Calculated properties

With DFT (r2SCAN), we obtain for AmP7 (space group P2_1/c) a distance to the convex hull of 0.0 meV/atom, a cohesion energy of 3.65 eV per atom, a calculated density of 4.72 g/cm^3 and an E_form (SOC) of -0.396 eV per atom.

With DFT (r2SCAN), we obtain for YScS2 (space group R3m) a number of electrons in occupied 4d states per Y atom of 2.2, a number of electrons in occupied 3d states per Sc atom of 1.9, a number of electrons in occupied 3p states per S atom of 4.7 and a mean energy of the filled sulfur 3p states measured from the Fermi level of -5.32 eV.

With r²SCAN+rVV10, we obtain for Tl8TeCl6 (space group R-3) a volume per atom of 32.6 Å^3/atom.

Calculations on C4H12CuN10O2 (space group P2_1/c) with r²SCAN+rVV10 yield a μ_0M of 0.046 T.